* ordered Mo0.5W0.5Ge2 (Cmmm), at 4 gigapascals: GGA-PBEsol density of electronic states g(E) within roughly 0.2 eV on either side of the Fermi level 0.251 states/eV per atom
* Co9B2Ge4 (I-42m), uniaxial strain ε = +4.5% along [001]: r2SCAN meta-GGA mean lateral strain ε_lat -1.122 %
* TiNbCo4 (P4_122): PET-OMat-S (machine-learned potential) heat of formation -0.2 eV/atom
* Sn2ZrS4Se2 (C2/m): DFT-LDA (remark: doubtful: it includes the strain energy of another functional's geometry) heat of formation -0.8 eV/atom